With LDA, we obtain for an isolated sheet of rhombohedral SbInSeTe₂ (R3m, No. 160) (2 layers) (remark: doubtful) an ionization energy of 4.56 eV.
With HSE06+D3, we obtain for an isolated sheet of rhombohedral calcium iodide (R-3m, No. 166) (1 layer) an ionization energy of 7.43 eV.
Calculations on an isolated sheet of zinc molybdate with r2SCAN yield an ionization energy of 7.95 eV.
Calculations on the (010) surface plane of monoclinic barium azide (P2₁/m, No. 11) (6.5 Å film) with r2SCAN yield an ionization energy of 5.29 eV.
With LDA, we obtain for the (11-20) surface plane of trigonal Sr₃SSe₂ (P-3m1, No. 164) (8.7 Å film) an ionization energy of 4.01 eV.
With rSCAN, we obtain for the (100) surface plane of tetragonal RbClF (I4/mmm, No. 139) (7.9 Å film) an ionization energy of 5.42 eV.
Calculations on an isolated sheet of rhombohedral ZrSeHI (R3m, No. 160) (2 layers) with HSE12s (remark: doubtful) yield an ionization energy of 3.40 eV.
With r2SCAN, we obtain for the (010) surface plane of monoclinic CaAg₂ZnF₈ (C2/m, No. 12) (6.9 Å film) an ionization energy of 7.94 eV.
Calculations on the (001) surface plane of B-tantala (C2/c, No. 15) (13.4 Å film) with LDA yield an ionization energy of 8.72 eV.
Calculations on the (110) surface of CdSiSb2 (I-42d) (4.5 Å film) with TASK yield an ionization energy of 5.19 eV.
Calculations on the (010) surface plane of monoclinic SnGe₄Te₅ (Cm, No. 8) (4.2 Å film) with PBEsol yield an ionization energy of 4.38 eV.
Calculations on a (010)-oriented film of Tl₂Se₅ (about 12 Å thick, with Te for the outermost Se) with HISS+SOC yield an ionization energy of 4.87 eV.
With optB88-vdW, we obtain for the (001) surface of CaScCuSe3 (P21/m) (16.9 Å film) an ionization energy of 5.03 eV.
With r2SCAN, we obtain for the (010) surface plane of monoclinic Bi₂AsS₂ (C2/m, No. 12) (4.0 Å film) an ionization energy of 5.15 eV.
With SCAN+rVV10, we obtain for an isolated sheet of rhombohedral GaGeSe (R-3m, No. 166) (2 layers) an ionization energy of 5.15 eV.
Calculations on an isolated sheet of rhombohedral Cu₂TeCl₆ (R-3, No. 148) (1 layer) with LDA yield an ionization energy of 6.26 eV.
Calculations on the (001) surface plane of α-cristobalite beryllium fluoride (6.6 Å film) with WC yield an ionization energy of 8.54 eV.
With N12, we obtain for the (100) surface of Rb2AsOF5 (I4mm) (8.9 Å film) an ionization energy of 6.14 eV.
With HISS+SOC, we obtain for a sheet of Sb2OSSe (C2/m) (2 layers) an ionization energy of 5.81 eV.
Calculations on an isolated sheet of Ga₂TeS with HSE06 yield an ionization energy of 6.02 eV.
Calculations on the (11-20) surface plane of trigonal RaCa₂Sb₂ (P-3m1, No. 164) (10.3 Å film) with N12 yield an ionization energy of 3.44 eV.
With r²SCAN+rVV10, we obtain for the (010) surface of La2SnO5 (Pbam) (9.7 Å film) an ionization energy of 4.45 eV.
With r2SCAN, we obtain for the (100) surface plane of tetragonal K₂HgGeSe₄ (I-42m, No. 121) (15.9 Å film) an ionization energy of 5.71 eV.
With r2SCAN, we obtain for the (110) surface of Ge (P42/mnm) (9.2 Å film, hydrogen-capped) an ionization energy of 5.35 eV.
With r²SCAN+D4, we obtain for the (100) surface plane of orthorhombic BaSr₂O₃ (Immm, No. 71) (5.5 Å film) an ionization energy of 2.77 eV.
With HISS, we obtain for the (110) surface of Ba2AuSb (Fm-3m) (14.3 Å film) an ionization energy of 3.35 eV.
Calculations on a sheet of AlSiTe (R-3m) (2 layers) with LDA+SOC yield an ionization energy of 4.78 eV.
Calculations on the (11-20) surface plane of rhombohedral InAlPSb (R3m, No. 160) (8.4 Å film) with PBEsol yield an ionization energy of 4.95 eV.
With LDA, we obtain for the (110) surface of CdZnTe2 (Pmc21) (7.7 Å film) an ionization energy of 5.54 eV.
Calculations on the (100) surface plane of orthorhombic SrMg₂O₃ (Immm, No. 71) (10.0 Å film) with r2SCAN yield an ionization energy of 4.65 eV.
Calculations on an isolated sheet of orthorhombic WSSe (Pnma, No. 62) (2 layers) with rVV10 yield an ionization energy of 5.23 eV.
Calculations on an isolated sheet of orthorhombic vanadyl difluoride (Imm2, No. 44) (3 layers) with r²SCAN+D3(BJ) yield an ionization energy of 7.34 eV.